Computed values

Calculations on ordered Hf0.5Ti0.5Ge2(110) surface (C2/m, #12) (11.8 Å thick film) with optB88-vdW (remark: doubtful: it includes the strain energy of another functional's geometry) yield a surface formation energy of 1.2 J m⁻². Calculations on Zr3Ni2Si4(010) surface (C2/m, #12) (7.8 Å thick film) with r2SCAN+rVV10 yield a surface formation energy of 2.3 J m⁻². Calculations on Sc2S3(010) surface (C2/c, #15) (10.8 Å thick film) with HSE06 yield a surface formation energy of 0.5 J m⁻². With PET-MAD-S 1.6 (machine-learned potential), we obtain for RhAg3Zn4(110) surface (P4/mmm, #123) (6.5 Å thick film) a surface formation energy of 1.2 J m⁻².